With HSE06 on r²SCAN geometries, we obtain for an O atom (bonded to 1 In, 1 Ga and 1 Zn; 3.21 Å from the defect) at interstitial H (charge -1; as a hydroxyl; nearest metals Zn at 2.4 Å, Ga at 2.4 Å, Zn at 2.5 Å, In at 2.7 Å and In at 2.8 Å) in amorphous InGaZnO4 (remark: such values missed their lab check; a learned potential made the glass; metals trap two of the electrons, and in HSE06 such forms are almost never as stable as charge +1) a ¹⁷O C_Q of 3.53 MHz.